Computed values

formula & space group & case & theory & result \\
\hline
S2 Zr1 & - & 2D form & rev-vdW-DF2 & ionisation energy 6.5 eV \\
As1 Ga2 In2 Sb3 & Pmm2 & - & GGA-PBE & V/N 32 Å^3/atom \\